DFT results

## MoVSe$_4$ [P$\bar{6}$m2, #187]
vdW-DF-cx results
magnetization M: 0.13 μB/atom

## hcp Co [P63/mmc]
PBE results
magnetization M: 1.63 μB/atom
lab value: saturation moment per atom = 1.72 μB (extrapolated to 0 K)

## tulameenite (FePt$_2$Cu)
r²SCAN results
remark: not the ground state
magnetization M: 1.06 μB/atom

## FeRuCo2Ni2 [Pm], 1 + 1 superlattice
PBE results
magnetization M: 1.14 μB/atom